Task: estimate the HISS result for a near-interface indium vacancy at the Al2O3/In0.5Ga0.5As(001) interface with cation termination (3.3 Å into the In0.5Ga0.5As from interface 2, the lower cation-terminated (001) face of In0.5Ga0.5As against Al2O3, at a site bonded to 4 As) (remark: one site in one model; one charge is only metastable; the defect moves or rebonds away from this site; the same calculation in HSE06 missed its lab check).
Answer: defect transition level (+2/+1) above EV of In0.5Ga0.5As -0.33 eV